crystal; space group; case; theory; remark; result
Ge5Si; Imm2, No. 44; -3% strain applied along the [100] axis; GFN1-xTB (tight binding); -; frequency of the lowest Γ-point optical mode (negative values denote imaginary frequencies) 63.53 1/cm
MgZn4O5; R3m; -; MACE-MPA-0+D3(BJ) (machine-learned potential); without LO-TO splitting; ω_max(Γ) 566 1/cm
AsCl5 (arsenic pentachloride); P21/c, No. 14; -; optB88-vdW; -; enthalpy of formation -0.6 eV/atom
FeMnNi5Pt; P4/mmm, No. 123; -; GGA-PBEsol; -; net magnetic moment μ 1.2 μB/atom
BaO6SrZr2; Amm2, No. 38; -; GGA-PBEsol; -; calculated band gap 3.2 eV
O5SbTa; Pm, No. 6; -; GGA-PBEsol; -; calculated smallest valence-to-conduction band gap at the same k-point 2.232 eV
MoSSe; -; atomically thin sheet; rSCAN; doubtful; electron affinity (EA) 4.7 eV
Cu2O3Zn; Immm, No. 71; -; GGA-PBE; -; enthalpy of formation -0.7 eV/atom